Computed values

| Compound | Symmetry | Functional | Result |
|---|---|---|---|
| CuBF4 (cuprous tetrafluoroborate) | P21/c, No. 14 | r²SCAN | mh* along b 29 m_0; hole effective mass at 10° from the normal to the ab plane 33 m_0 |
| SrV(PO4)2 | P-1, No. 2 | r2SCAN+U | hole effective mass at 4° from [110] 3.7 m_0; hole effective mass at 21° from [1−10] 10 m_0; hole effective mass at 18° from the normal to the ab plane 23 m_0 |
| Rb2WOCl5 | I4mm, No. 107 | r2SCAN+U+rVV10 | mh (∥ ab) 6.8 m_0; effective hole mass along the crystallographic c axis 29 m_0 |
| Li3Dy2TmSe6 | C2/m, No. 12 | r²SCAN | effective mass of holes along c* 0.36 m_0; a-axis hole effective mass 1.8 m_0; mh* along b 1.8 m_0 |